Simulation summary

Zr3PN (Cmcm) by DFT-r2SCAN → resistivity times mean free path along worst axis 45.1 ×10⁻¹⁶ Ω m²